Simulation summary

Crystal, Symmetry, System, experiment, Method, Refractive index (RI), Birefringence magnitude
tetragonal YVO₄ (yttrium orthovanadate), I4₁/amd, at the r²SCAN equilibrium geometry, "refractive index 2.1 (tetragonal, single crystal, average index), size of the birefringence 0.2268 (single crystal, at 589 nm, positive uniaxial)", "r2SCAN with independent particles and G0W0's gap, at 589 nm", 2.03, 0.171
ceria (CeO2), Fm-3m, on the r2SCAN structure, refractive index 2.42 (at 589 nm), "r2SCAN with independent particles and G0W0's gap, at long wavelengths", 2.44, 0.000